## bare MgO(100), O atom (bonded to C, and to Mg of the surface; one of 2 alike) of intact adsorbed Mo(CO)6, coverage 0.71 per nm²
HSE06 ΔSCF on r²SCAN+rVV10 geometries results
remark: not checked against measurements; a bond of the surface opens
core-level O 1s binding-energy shift relative to O bonded to C in gaseous hexacarbonylmolybdenum: -2.36 eV

## amorphous Al2O3 on amorphous InGaZn4O7, O atom (bonded to 2 Zn at 1.89 to 1.93 Å and 1 In at 2.01 Å; 6.0 Å from the defect's centre; 6.3 Å into the amorphous InGaZn4O7 from the interface) at N on O's site with added H (charge +5; spin moment 1 μB; 6.7 Å into the amorphous InGaZn4O7 from the interface) in a stack
HSE06 ΔSCF results
remark: atoms' shifts narrowly missed their lab check; one small model of the interface; the mean of any spin-split line; includes a wider rearrangement of the stack; an unsure alignment; atoms move off their sites
defect-induced shift in the O 1s binding energy of the same atom: 0.50 eV